| formula | space group | theory | theoretical band gap including spin-orbit coupling [eV] |
|---|---|---|---|
| AgAu2Bi | P4/mmm | HSE06 hybrid DFT | 0.00 |
| Cs4Pa3O10 | I4/mmm | r2SCAN meta-GGA | 0.00 |
| Cs4AgAu3 | Pmm2 | HSE06 hybrid DFT | 0.00 |
| La4InBiN | Cmcm | r²SCAN+rVV10 | 0.00 |
| HfPdGe | P-62m | HSE06 hybrid DFT | 0.00 |
| K4La3ScS8 | R-3m | HSE06 hybrid DFT | 3.08 |
| BaPdZnSb2 | P4/nmm | HSE06 hybrid DFT | 0.00 |
| La2FeIr4Ge3 | P-4m2 | r2SCAN meta-GGA | 0.00 |